Compound; System; Functional; Remark; Result
Co substituting for Ru at the coincidence interface of RuAl(110) with N-terminated TiN(111); one solute atom per 1.64 nm², matched at 13:21 surface cells, rotated by 11.3°, TiN strained by 1.7% and -1.2%; r²SCAN; "not checked against measurements; an idealized interface, with no sites tried inside the TiN"; energy of the solute at its most stable segregation site minus that on a substitutional site in bulk RuAl -0.61 eV
Co at a Ru site of the [-111] Σ7 (321) symmetric tilt grain boundary in RuAl with the CsCl structure; solute on the Ru site 1.4 Å away from the interface plane, boundary area of 1.00 nm² per solute atom; r²SCAN; not checked against measurements; ΔE_seg from a substitutional site in bulk RuAl (negative = attractive) -0.15 eV
Co substituting for Ru at the coincidence interface of RuAl(110) with O-terminated α-quartz SiO2(0001); substituting on the most open Ru site, one solute atom per 1.26 nm², matched at 10:6 surface cells, rotated by 0°, SiO2 strained by 1.1% and -1%; r²SCAN; "not checked against measurements; an idealized interface, with no sites tried inside the SiO2; the partner has distorted; the host has moments that may be an artifact; the interface was relaxed in a higher electronic state"; ΔE_seg from a substitutional site in bulk RuAl (negative = attractive) -1.05 eV